Within rev-vdW-DF2, an ordered monolayer of the thiol C18H38S (R-SH → RS* + H*, R = octadecyl, H* on a surface anion) on clean hexagonal La2O3(0001) (remark: not checked against measurements; a small difference, which magnifies errors; at one density or more, includes a rearrangement of the surface) is found to have a reaction energy per added molecule (on going from 2.99 to 3.74 per nm², negative if favourable) of -3.7 eV and a reaction energy per added molecule (on going from 3.74 to 4.99 per nm², negative if favourable) of 0.4 eV.
Within optB88-vdW on rev-vdW-DF2 geometries, an ordered monolayer of the sulfonic acid C8H18O3S (R-SO3H → RSO3* + ½ H2, R = octyl) on adsorbate-free Al(111) surface (remark: not checked against measurements; a thicker slab binds a little more weakly; a small difference, which magnifies errors) is found to have a reaction energy per added molecule (on going from 3.63 to 4.15 per nm², negative if favourable) of -3.3 eV and a reaction energy per added molecule (on going from 4.15 to 4.84 per nm², negative if favourable) of -2.2 eV.
Within optB88-vdW on rev-vdW-DF2 geometries, an ordered monolayer of the carboxylic acid C7H6O2 (R-COOH → RCOO* + ½ H2, R = phenyl) on adsorbate-free Cu(110) surface (remark: not checked against measurements; a thicker slab binds a little more weakly; a small difference, which magnifies errors) is found to have a reaction energy per added molecule (on going from 3.19 to 3.72 per nm², negative if favourable) of -2.1 eV and a reaction energy per added molecule (on going from 3.72 to 4.46 per nm², negative if favourable) of -2.1 eV.
Within optB88-vdW on rev-vdW-DF2 geometries, an ordered monolayer of the phosphonic acid C11H26NO3P (R-PO(OH)2 → RPO3H* + H*, R = 11-aminoundecyl, H* on a surface anion) on unmodified HfO2(001) in the monoclinic phase (remark: not checked against measurements; the surface may rebuild to a lower form; a small difference, which magnifies errors; at one density or more, protons moved, so the layer isn't quite the equation's product; at one density or more, includes a rearrangement of the surface) is found to have a reaction energy per added molecule (on going from 2.53 to 3.79 per nm², negative if favourable) of -4.6 eV.
An ordered monolayer of the carboxylic acid C9H18O2 (R-COOH → RCOO* + H*, R = octyl, H* on a surface anion) on bare rutile GeO2(110) was studied in optB88-vdW on rev-vdW-DF2 geometries (remark: not checked against measurements; sensitive to the slab's thickness; a small difference, which magnifies errors; at one density or more, protons moved, so the layer isn't quite the equation's product), where its reaction energy per added molecule (on going from 3.74 to 4.20 per nm², negative if favourable) equals -1.3 eV.
An ordered monolayer of the alcohol C12H26O (R-OH → RO* + ½ H2, R = dodecyl) on bare (100)-oriented TiN surface was studied in rev-vdW-DF2 (remark: not checked against measurements; a small difference, which magnifies errors), where its reaction energy per added molecule (on going from 3.20 to 3.74 per nm², negative if favourable) equals -2.2 eV and its reaction energy per added molecule (on going from 3.74 to 4.48 per nm², negative if favourable) equals -2.2 eV.
An ordered monolayer of the sulfonic acid C6H6O3S (R-SO3H → RSO3* + H*, R = phenyl, H* on a surface anion) on bare (110)-oriented RuO2 surface was studied in r2SCAN+rVV10 on rev-vdW-DF2 geometries (remark: not checked against measurements; r2SCAN+rVV10's magnetism here may be an artefact; a small difference, which magnifies errors; at one density or more, not every molecule is bonded to the surface; at one density or more, without spin, though the layer may be magnetic), where its reaction energy per added molecule (on going from 3.40 to 5.10 per nm², negative if favourable) equals 0.4 eV.
An ordered monolayer of the phosphonic acid C6H2F5O3P (R-PO(OH)2 → RPO3H* + ½ H2, R = pentafluorophenyl) on adsorbate-free Ru(0001) surface was studied in r2SCAN+rVV10 on rev-vdW-DF2 geometries (remark: not checked against measurements; a small difference, which magnifies errors), where its reaction energy per added molecule (on going from 2.65 to 3.17 per nm², negative if favourable) equals -3.9 eV and its reaction energy per added molecule (on going from 3.17 to 3.97 per nm², negative if favourable) equals -3.1 eV.
Within r2SCAN+rVV10 on rev-vdW-DF2 geometries, an ordered monolayer of the carboxylic acid C5H10O2 (R-COOH → RCOO* + H*, R = butyl, H* on a surface anion) on bare TiO2(110) in the rutile structure (remark: not checked against measurements; sensitive to the slab's thickness; a small difference, which magnifies errors; at one density or more, not every molecule is bonded to the surface; at one density or more, protons moved, so the layer isn't quite the equation's product) is found to have a reaction energy per added molecule (on going from 3.49 to 5.23 per nm², negative if favourable) of -1.0 eV.
Within optB88-vdW on rev-vdW-DF2 geometries, an ordered monolayer of the carboxylic acid C8H8O2 (R-COOH → RCOO* + H*, R = benzyl, H* on a surface anion) on bare SnO2(110) in the rutile structure (remark: not checked against measurements; sensitive to the slab's thickness; a small difference, which magnifies errors) is found to have a reaction energy per added molecule (on going from 2.33 to 3.11 per nm², negative if favourable) of -2.4 eV.
Within BEEF-vdW on rev-vdW-DF2 geometries, an ordered monolayer of the alcohol C4H10O (R-OH → RO* + H*, R = butyl, H* on a surface anion) on bare (1-102) surface of α-Al2O3 (remark: not checked against measurements; a small difference, which magnifies errors; at one density or more, protons moved, so the layer isn't quite the equation's product) is found to have a reaction energy per added molecule (on going from 2.74 to 4.11 per nm², negative if favourable) of -1.8 eV.
Within optB88-vdW on rev-vdW-DF2 geometries, an ordered monolayer of the phosphonic acid C11H26NO3P (R-PO(OH)2 → RPO3H* + ½ H2, R = 11-aminoundecyl) on bare (110)-oriented RuAl surface (remark: not checked against measurements; r2SCAN+rVV10's magnetism here may be an artefact; a small difference, which magnifies errors) is found to have a reaction energy per added molecule (on going from 3.19 to 3.99 per nm², negative if favourable) of -3.0 eV.